Formula  System  Theory  Remark  ΔEFS vs. neutral passivated site and a hole at the Si valence band maximum [eV]
a Si dangling bond (backed by two N and one O) near the interface of Si4O5N2 on Si(001)  1.9 Å into the amorphous Si4O5N2 from interface 1, total charge +1, reaction: Si-H → bare Si + H on a nearby anion  r2SCAN  one path at one site in one model; not checked against measurements  2.86